Simulation summary

PdAu4In2 intermetallic [Cmmm, #65] | DFT-r2SCAN | Pd-4d N(EF) per eV per Pd atom 0.23 | Au-5d N(EF) per eV per Au atom 0.14 | In-5s N(EF) per eV per In atom 0.083 | In-5p N(EF) per eV per In atom 0.47
Sc2Ti4Sn3C3 (scandium titanium tin carbide) [C2/c, #15] | DFT-r2SCAN | Sc-3d N(EF) per eV per Sc atom 0.36 | Ti-3d N(EF) per eV per Ti atom 0.65 | Sn-5s N(EF) per eV per Sn atom 0.021 | Sn-5p N(EF) per eV per Sn atom 0.17 | C-2p N(EF) per eV per C atom 0.041
Li3Pa3USe8 [R-3m] | DFT-r2SCAN | Pa-6d N(EF) per eV per Pa atom 0.45 | Pa-5f N(EF) per eV per Pa atom 1.06 | U-6d N(EF) per eV per U atom 0.27 | U-5f N(EF) per eV per U atom 0.20 | Se-4p N(EF) per eV per Se atom 0.051
Zr3Ga5 intermetallic [Cmcm, #63] | DFT-r2SCAN | Zr-4d N(EF) per eV per Zr atom 0.63 | Ga-4s N(EF) per eV per Ga atom 0.013 | Ga-4p N(EF) per eV per Ga atom 0.14